crystal & symmetry & method & result \\
\hline
rhombohedral SrGe$_{7}$P$_{12}$ & No. 148 & r²SCAN & mean Bader charge (Sr) 1.60 e; mean Bader charge (Ge) 0.57 e; mean Bader charge (P) -0.46 e \\
Y3ScMg4 & P4/mmm & r²SCAN & energy of formation -0.09 eV/atom \\
triclinic CaAgW$_{2}$O$_{8}$ (calcium silver tungsten oxide) & No. 2 & r2SCAN shifted to the HSE06 gap & refractive index at long wavelengths 2.45; electronic permittivity 6.00; birefringence at long wavelengths 0.880; birefringence at 589 nm 0.361; onset of direct absorption at 1 per μm 1.90 eV; theoretical onset above band gap 0.27 eV \\
cubic SrLaAu$_{2}$ intermetallic & No. 225 & r²SCAN & colour CIELAB (L*) 80; colour CIELAB (a*) -1; colour CIELAB (b*) 38; colour CIELAB (C*) 38 \\
cubic Cs$_{3}$P$_{6}$N$_{11}$ & No. 213 & r²SCAN & energy above hull 0.0 meV/atom; cohesive energy 4.52 eV/atom; density 4.02 g/cm³ \\
Ba4Pd & P2/m & r2SCAN+rVV10 & volume 52.5 Å³/atom \\
Ca2Pt3Ga4Sn & P-4m2 & r²SCAN & bulk modulus 99 GPa \\
tetragonal K$_{2}$NaVOF$_{5}$ & No. 107 & r2SCAN+U & electron mass (in the ab plane) 24 m_e; electron mass (along c) 17 m_e \\
rhombohedral LaHf$_{2}$Ni$_{9}$ intermetallic & No. 166 & r²SCAN & resistivity times mean free path along worst axis 18.3 ×10⁻¹⁶ Ω m²; spin polarisation of current -3 % \\
tetragonal LiCuScF$_{6}$ (lithium copper scandium fluoride) & No. 102 & r2SCAN+U & electrons per atom (filled shells, Cu 3d) 9.1; band centre from the valence band top (filled shells, Cu 3d) -2.91 eV; electrons per atom (filled shells, Sc 3d) 1.0; band centre from the valence band top (filled shells, Sc 3d) -3.51 eV; electrons per atom (filled shells, F 2p) 5.7; band centre from the valence band top (filled shells, F 2p) -2.87 eV \\
monoclinic Na$_{2}$(HF$_{2}$)F$_{2}$ & No. 10 & r²SCAN & volume 13.0 Å³/atom \\
rhombohedral Hf$_{3}$VFe$_{8}$ intermetallic & No. 160 & r²SCAN & states at Fermi level with spin-orbit coupling 0.69 per eV per atom; cohesive energy with spin-orbit coupling 5.15 eV/atom \\
orthorhombic Ba$_{4}$Zn$_{3}$In intermetallic & No. 25 & r²SCAN & states at the Fermi level 0.68 per eV per atom \\
orthorhombic Sr$_{8}$Pd$_{3}$Pt$_{2}$ intermetallic & No. 65 & r²SCAN & plasma frequency 1.58 eV; rms Fermi velocity 4.58 ×10⁵ m/s; resistivity times mean free path 94.0 ×10⁻¹⁶ Ω m²; lowest plasma frequency 1.54 eV; highest plasma frequency 1.64 eV; resistivity times mean free path along best axis 89.8 ×10⁻¹⁶ Ω m² \\
rhombohedral La$_{4}$AgGa$_{2}$ intermetallic & No. 166 & r²SCAN & electrons per atom (filled shells, Ga 4s) 1.2; band centre from the Fermi level (filled shells, Ga 4s) -5.77 eV; electrons per atom (filled shells, Ga 4p) 2.3; band centre from the Fermi level (filled shells, Ga 4p) -1.11 eV \\
orthorhombic TiGeSe$_{4}$ & No. 36 & r2SCAN+SOC & valence spin splitting 7 meV; valence spin splitting coefficient α 0.15 eV Å; conduction spin splitting 0.00 meV \\
Sr2NiCu6Zn & C2/m & r²SCAN & plasma frequency 3.49 eV; rms Fermi velocity 4.28 ×10⁵ m/s; resistivity times mean free path 18.7 ×10⁻¹⁶ Ω m²; lowest plasma frequency 2.84 eV; highest plasma frequency 4.04 eV; resistivity times mean free path along best axis 15.2 ×10⁻¹⁶ Ω m² \\
monoclinic Ag$_{2}$NiF$_{8}$ (silver nickel fluoride) & No. 14 & r2SCAN+U & shear modulus 19.6 GPa; Young's modulus 50.0 GPa; Poisson ratio 0.27; density 4.89 g/cm³; hydrostatic bulk modulus 34.7 GPa; universal anisotropy index 2.5 \\
monoclinic CsScP$_{2}$Se$_{2}$S$_{5}$ & No. 5 & r2SCAN+rVV10 shifted to the HSE06 gap & theoretical onset above band gap 0.33 eV; onset of direct absorption at 10 per μm 3.72 eV; direct absorption at 589 nm 0.00 per μm; efficiency of an ideal solar cell 0.5 μm thick by direct absorption 5.5 % \\
monoclinic SiBrCl & No. 9 & r2SCAN+rVV10 & field gradient Vzz (Cl) 19.8 ×10²¹ V/m²; field gradient's asymmetry (Cl) 0.04; quadrupole coupling size (Cl) 39.2 MHz; highest NQR line (Cl) 19.6 MHz \\
orthorhombic Y$_{4}$RhAl$_{3}$ intermetallic & No. 25 & r²SCAN & magnetisation 0.033 T; spin polarisation at Fermi level 7 % \\
TaMnFe2C & P4/mmm & r²SCAN & mean interband ε2 from 800 to 2500 nm 30 \\
monoclinic C$_{6}$H$_{6}$BrCuNO$_{4}$ & No. 14 & r2SCAN+rVV10 & quadrupole coupling size (Cu) 78.7 MHz; highest NQR line (Cu) 39.6 MHz; field gradient Vzz (Br) 23.3 ×10²¹ V/m²; field gradient's asymmetry (Br) 0.41; quadrupole coupling size (Br) 174 MHz; highest NQR line (Br) 89.2 MHz \\
Ca2LaNbO6 & P21/c & r²SCAN & elastic constant (C11) 218 GPa; elastic constant (C12) 103 GPa; elastic constant (C13) 83.0 GPa; elastic constant (C22) 249 GPa; elastic constant (C23) 76.9 GPa; elastic constant (C33) 208 GPa \\
monoclinic ZrIr$_{3}$Si$_{2}$ (zirconium iridium silicide) & No. 12 & r²SCAN & unscreened plasma energy of free electrons 2.41 eV; least unscreened plasma energy over polarisations 1.69 eV; lowest plasmon 22.13 eV; sunlight absorbed by an opaque piece 49 %; daylight through a 10 nm film 22 %; width of hyperbolic range 0.00 eV \\
monoclinic K$_{3}$Y$_{2}$PuSe$_{6}$ (potassium yttrium plutonium selenide) & No. 12 & r2SCAN+rVV10 shifted to the HSE06 gap & refractive index at 589 nm (nearly perpendicular to the ab plane) 2.12; refractive index at 589 nm (at 3° from a) 2.28; refractive index at 589 nm (along b) 2.28 \\
C4H10Cl2N6O4Zn & P21/c & r2SCAN+rVV10 & nearest neighbours (N–H) 1.01 Å; nearest neighbours (C–O) 1.25 Å; nearest neighbours (Zn–O) 2.03 Å; nearest neighbours (H–Cl) 2.23 Å \\
hexagonal La$_{3}$FeGa$_{3}$Ge$_{2}$ (lanthanum iron gallium germanide) & No. 189 & r²SCAN & quadrupole coupling size (Ge) 64.0 MHz; highest NQR line (Ge) 10.7 MHz \\
triclinic C$_{16}$H$_{12}$ClFO$_{2}$S & No. 2 & r2SCAN+rVV10 & electrons per atom (filled shells, C 2p) 2.8; band centre from the valence band top (filled shells, C 2p) -5.12 eV; electrons per atom (filled shells, H 1s) 0.7; band centre from the valence band top (filled shells, H 1s) -5.77 eV; electrons per atom (filled shells, O 2p) 4.5; band centre from the valence band top (filled shells, O 2p) -4.18 eV \\
trigonal FeZnSb$_{2}$ (iron zinc antimonide) & No. 164 & r²SCAN & interband ε2 (0.5 eV) 64; interband ε2 (0.75 eV) 43; interband ε2 (1 eV) 37; interband ε2 (1.25 eV) 37; interband ε2 (1.5 eV) 33; interband ε2 (2 eV) 25 \\
monoclinic Cs$_{2}$Sc$_{2}$TiS$_{6}$ (cesium scandium titanium sulfide) & No. 12 & r2SCAN+rVV10 & energy above hull 29 meV/atom; cohesive energy 4.93 eV/atom; density 3.45 g/cm³ \\
rhombohedral BaPdCuSi (barium palladium copper silicide) & No. 160 & r²SCAN & electrons per atom (filled shells, Si 3p) 3.5; band centre from the Fermi level (filled shells, Si 3p) -2.92 eV \\